[r²SCAN] low-density a-InGaZnO4 model with ρ = 5.24 g·cm⁻³, In atom (neighbours O at 2.12, 2.13, 2.20, 2.22, 2.24 and 2.40 Å; nearest metal Zn at 3.06 Å; 4.86 Å from the defect) at an O vacancy (charge +1; the missing O was bonded to 2 In and 1 Zn; nearest metals In at 2.0 Å, In at 2.0 Å, Zn at 2.2 Å, Zn at 3.1 Å and Ga at 3.1 Å) (remark: a learned potential made the glass; this form is never the stable one in HSE06): site-projected s spin magnetisation (PAW sphere) = 0.004 electrons, p-projected spin density integrated over the atomic PAW sphere = 0.001 electrons, l = 2 spin population in the atom's PAW augmentation sphere = 0.000 electrons